First-principles data

As1 In7 P6 [Imm2]
functional: BEEF-vdW
theoretical HOMO-LUMO energy gap ΔE_HL: 0.200 eV

Hf2 In1 N1 Ti1 [P4/mmm]
functional: SOGGA
theoretical HOMO-LUMO energy gap ΔE_HL: 0.000 eV

monoclinic BaCO₃, B_C, substituted fraction x = 1/8
functional: GW (G0W0@HSE06)
theoretical HOMO-LUMO energy gap ΔE_HL: 4.066 eV

YScN2 [Pmm2], S substituting for N (site 7 of 8), 1 in 16
functional: rev-vdW-DF2
theoretical HOMO-LUMO energy gap ΔE_HL: 0.000 eV

Mn2 O7 Sr3 [I4/mmm]
functional: r2SCAN+rVV10
remark: not the ground state
theoretical HOMO-LUMO energy gap ΔE_HL: 0.126 eV

O8 Si3 Zr1 [Cmmm], v_O⁰ (next to 3 Si), supercell size: 24 atoms
functional: GW (G0W0@HSE06)
theoretical HOMO-LUMO energy gap ΔE_HL: 3.219 eV

CaV2O5 [P21/m], Br substituting for O (next to 3 V), 1 in 20
functional: vdW-DF2
theoretical HOMO-LUMO energy gap ΔE_HL: 0.141 eV

As7 B2 Ga2 In4 N1 [Cm], long dopant–dopant distance
functional: r2SCAN+D3(BJ)
theoretical HOMO-LUMO energy gap ΔE_HL: 0.000 eV

cubic Gd₂O₃, Mo_Gd (site 2 of 2), substituted fraction x = 1/16
functional: DFT-HSE06
theoretical HOMO-LUMO energy gap ΔE_HL: 2.457 eV
total spin moment m_s of the cell: 108 Bohr magnetons
largest local magnetic moment (spin contribution): 6.933 Bohr magnetons

Ag1 Bi2 O6 Ru1 [R3], v_O⁰ (site 1 of 2), supercell size: 30 atoms
functional: r2SCAN+D3(BJ)
theoretical HOMO-LUMO energy gap ΔE_HL: 0.091 eV

ordered SnS₀.₅Se₀.₅ [R3m], v_S⁰, supercell size: 28 atoms
functional: DFT (LDA)
theoretical HOMO-LUMO energy gap ΔE_HL: 0.000 eV

ordered In₀.₆Ga₀.₄P₀.₄As₀.₆ [Imm2], Sn_Ga (next to 4 As), substituted fraction x = 1/6
functional: BEEF-vdW
theoretical HOMO-LUMO energy gap ΔE_HL: 0.000 eV

C12 Mg7 Na1 [P1], middle dopant–dopant configuration
functional: optB86b-vdW
theoretical HOMO-LUMO energy gap ΔE_HL: 0.000 eV

N4 Si2 Sn1 [Cc], v_Sn⁰, supercell size: 28 atoms
functional: GW (G0W0@r2SCAN)
theoretical HOMO-LUMO energy gap ΔE_HL: 1.316 eV

Al1 I4 Tl1 [P2₁/c], Te_I (site 1 of 4), substituted fraction x = 1/16
functional: DD-RSH-CAM
theoretical HOMO-LUMO energy gap ΔE_HL: 2.635 eV
total spin moment m_s of the cell: 1 Bohr magnetons
largest local magnetic moment (spin contribution): 0.581 Bohr magnetons

Mn1 N3 Sr3 [Cmcm], Pt_Mn, substituted fraction x = 1/4
functional: r2SCAN+rVV10
theoretical HOMO-LUMO energy gap ΔE_HL: 0.000 eV

ferroelectric LiTaO₃ [R3c], Zn_Ta, substituted fraction x = 1/8
functional: DFT-HSE06
theoretical HOMO-LUMO energy gap ΔE_HL: 2.170 eV
total spin moment m_s of the cell: 3 Bohr magnetons
largest local magnetic moment (spin contribution): 0.821 Bohr magnetons

quartz (SiO₂) [P3₂21], Nb_Si, substituted fraction x = 1/9
functional: r2SCAN0
theoretical HOMO-LUMO energy gap ΔE_HL: 3.990 eV
total spin moment m_s of the cell: 1 Bohr magnetons

Bi1 H1 In1 Rb1 [R3m], v_Bi⁰, supercell size: 32 atoms
functional: DFT-HSE06
theoretical HOMO-LUMO energy gap ΔE_HL: 0.000 eV

Al1 Ga5 In1 Sb7 [Cm], v_Ga⁰ (site 3 of 5), supercell size: 28 atoms
functional: DFT-PBEsol
theoretical HOMO-LUMO energy gap ΔE_HL: 0.000 eV

Al2 Ga6 N5 P3 [Pm], v_Ga⁰ (site 6 of 6), supercell size: 32 atoms
functional: DFT (LDA)
theoretical HOMO-LUMO energy gap ΔE_HL: 0.000 eV

Al7 As4 P3 [R3m], v_As⁰ (site 4 of 4), supercell size: 42 atoms
functional: DFT-HSE06
theoretical HOMO-LUMO energy gap ΔE_HL: 0.000 eV

As1 Au1 Ca1 [P31m], v_Au⁰, supercell size: 27 atoms
functional: PBEsol+D3(BJ)
theoretical HOMO-LUMO energy gap ΔE_HL: 0.000 eV

Mg2 O4 Si1 [P-3m1], In_Si, with 25% indium
functional: DFT-HSE06
theoretical HOMO-LUMO energy gap ΔE_HL: 0.000 eV
total spin moment m_s of the cell: 1 Bohr magnetons
largest local magnetic moment (spin contribution): 0.290 Bohr magnetons

TlCr5S8 [C2/m]
functional: DFT (LDA)
remark: not the ground state
theoretical HOMO-LUMO energy gap ΔE_HL: 0.094 eV

Ba2LaRuO6 [P-1], Mn substituting for Ru, 1 in 4
functional: DFT-PBEsol
remark: not the ground state
theoretical HOMO-LUMO energy gap ΔE_HL: 0.000 eV

ordered HgS₀.₂₅Se₀.₂₅Te₀.₅ [I-42m]
functional: DFT-r2SCAN
theoretical HOMO-LUMO energy gap ΔE_HL: 0.000 eV

Al5 As3 N1 Sb1 [P1], Bi_Sb, substituted fraction x = 1/4
functional: DFT-HSE06
theoretical HOMO-LUMO energy gap ΔE_HL: 0.160 eV
theoretical maximum bandgap in the neighbourhood of the Fermi energy: 0.313 eV

Cd5 Se5 Te1 Zn1 [Pmm2], In_Cd (site 5 of 5), substituted fraction x = 1/10
functional: optB86b-vdW
theoretical HOMO-LUMO energy gap ΔE_HL: 0.000 eV

Bi1 In2 Sb1 [I-42d], v_In⁰, supercell size: 32 atoms
functional: DFT-HSE06
theoretical HOMO-LUMO energy gap ΔE_HL: 0.000 eV

Co1 O6 Re1 Sr2 [P2₁/c], N_O (site 1 of 3), substituted fraction x = 1/24
functional: DFT-r2SCAN
remark: not the ground state
theoretical HOMO-LUMO energy gap ΔE_HL: 0.000 eV

F4 O2 Os1 Rb2 [C2/m], N_O, substituted fraction x = 1/8
functional: DFT-r2SCAN
theoretical HOMO-LUMO energy gap ΔE_HL: 0.594 eV